Within ωB97M-V//r²SCAN+rVV10, the reaction O-H* + MoO2Cl2 → O-MoO2Cl* + HCl at a full inhibitor layer of butanoic acid (bound by nPrCOOH + OH* → C4H7O2* + H2O; 3.4 per nm²) on amorphous SiO2 with 4.1 OH per nm² (1.45 nm² cell) (remark: not checked against measurements; an unconfirmed saddle; one patch of a glass that a learned potential made; the slab has a lower form) is found to have an apparent barrier (transition state vs. separated reactants) of 0.76 eV and an E_a from the adsorbed state of 1.62 eV.
The reaction N-H* + MoO2Cl2 → N-MoO2Cl* + HCl at a full inhibitor layer of butanoic acid (bound by nPrCOOH + NH2* → C4H7O2* + NH3; 4.3 per nm²) on amorphous Si3N4 film surface with NH2 and NH site densities of 4.3 and 4.3 nm⁻², respectively (1.16 nm² cell) was studied in r²SCAN+rVV10 (remark: not checked against measurements; its edge-sharing tetrahedra may be unusually reactive; one patch of a glass that a learned potential made; the slab has a lower form), where its apparent barrier (transition state vs. separated reactants) equals 0.52 eV, its E_a from the adsorbed state equals 1.49 eV, its reaction energy from the separated reactants to the adsorbed products equals -0.18 eV and its reaction energy to the fully separated products, referenced to the separated reactants equals 0.32 eV.
The reaction O-H* + HfCp(NMe2)3 → O-Hf(C5H5)(NMe2)2* + HNMe2 (HfCp(NMe2)3 = (cyclopentadienyl)tris(dimethylamido)hafnium) at a full inhibitor layer of hexafluoroacetylacetone (enol) (bound by Hhfac + OH* → C5HO2F6* + H2O; 2.5 per nm²), less one molecule per cell, on a-HfO2 (6.7 OH/nm²) (1.19 nm² cell) was studied in r²SCAN+rVV10 (remark: not checked against measurements; from a constrained structure, not a true saddle; one patch of a glass that a learned potential made; the reference layer relaxed to a lower form), where its apparent barrier (transition state vs. separated reactants) equals -0.18 eV, its E_a from the adsorbed state equals 0.84 eV and its inhibitor-induced shift in transition-state energy (inhibited minus uninhibited surface, each at its best site) equals 1.55 eV.
Within optB88-vdW//r²SCAN+rVV10, the reaction Mo(NtBu)2(NMe2)2 → Mo(NtBu)(NMe2)2* + NtBu* (Mo(NtBu)2(NMe2)2 = bis(tert-butylimido)bis(dimethylamido)molybdenum) at a full inhibitor layer of bis(dimethylamino)dimethylsilane (bound by SiMe2(NMe2)2 → SiC4H12N* + C2H6N*; 1.3 per nm²) on bare tungsten(110) (1.48 nm² cell) (remark: not checked against measurements; from a constrained structure, not a true saddle; the inhibitors move aside, over an unknown barrier) is found to have an apparent barrier (transition state vs. separated reactants) of 4.54 eV, an E_a from the adsorbed state of 5.52 eV and an inhibitor-induced shift in transition-state energy (inhibited minus uninhibited surface, each at its best site) of 9.03 eV.
Within optB88-vdW//r²SCAN+rVV10, the reaction O-H* + HfCl4 → O-HfCl3* + HCl at a full inhibitor layer of ethanol (bound by EtOH + OH* → C2H5O* + H2O; 5.4 per nm²) on a-Al2O3 (7.2 OH/nm²) (1.11 nm² cell) (remark: not checked against measurements; one patch of a glass that a learned potential made; the slab has a lower form) is found to have an apparent barrier (transition state vs. separated reactants) of 0.03 eV, an E_a from the adsorbed state of 1.01 eV, an inhibitor-induced shift in transition-state energy (inhibited minus uninhibited surface, each at its best site) of 1.55 eV, a reaction energy from the separated reactants to the adsorbed products of 0.00 eV and a reaction energy to the fully separated products, referenced to the separated reactants of -0.04 eV.
Within rev-vdW-DF2//r²SCAN+rVV10, the reaction [C2H5O]* + Mo(PhEt)2 → [C2H5O]Mo(PhEt)* + PhEt (Mo(PhEt)2 = bis(ethylbenzene)molybdenum) at a full inhibitor layer of ethanol (bound by EtOH → C2H5O* + ½ H2; 5.9 per nm²) on bare molybdenum(110) (1.54 nm² cell) (remark: not checked against measurements; from a constrained structure, not a true saddle) is found to have an apparent barrier (transition state vs. separated reactants) of 3.81 eV and an E_a from the adsorbed state of 4.24 eV.
The reaction O-H* + Ru(EtCp)2 → O-Ru(EtCp)* + EtCpH (Ru(EtCp)2 = bis(ethylcyclopentadienyl)ruthenium) at a full inhibitor layer of aniline (bound by aniline + OH* → C6H6N* + H2O; 3.9 per nm²), less one molecule per cell, on a-Ta2O5 (4.7 OH/nm²) (1.27 nm² cell) was studied in HSE06-D3(BJ)//r²SCAN+rVV10 (remark: not checked against measurements; from a constrained structure, not a true saddle; one patch of a glass that a learned potential made; the slab has a lower form), where its apparent barrier (transition state vs. separated reactants) equals 0.50 eV and its inhibitor-induced shift in transition-state energy (inhibited minus uninhibited surface, each at its best site) equals 0.40 eV.
The reaction RuCp2 → C10H9Ru* + H* (by C-H scission; RuCp2 = bis(cyclopentadienyl)ruthenium) at a full inhibitor layer of butanethiol (bound by BuSH → C4H9S* + ½ H2; 6.1 per nm²), less one molecule per cell, on bare copper(111) (1.48 nm² cell) was studied in optB88-vdW//r²SCAN+rVV10 (remark: not checked against measurements), where its apparent barrier (transition state vs. separated reactants) equals 2.01 eV, its E_a from the adsorbed state equals 2.48 eV, its inhibitor-induced shift in transition-state energy (inhibited minus uninhibited surface, each at its best site) equals 1.61 eV and its reaction energy from the separated reactants to the adsorbed products equals 1.54 eV.